Calculations on a hydrogen interstitial complexed with a hydrogen interstitial (H(i)–H(i)) in sapphire (aluminum oxide) (charge -1, spin 1/2, about C1 symmetry, nucleus: H with 2 Al at 1.65 Å, part of the defect, 5.11 Å from the atom with the most spin) with HSE06 (remark: this charge is never the stable one) yield an isotropic ¹H HFCC a_iso of 0.12 MHz, an electron–nuclear dipolar coupling A_dip of ¹H (A∥ = A_iso + 2A_dip) of 0.57 MHz and a N↑ − N↓ in the atom's Voronoi cell of 0.000 electrons.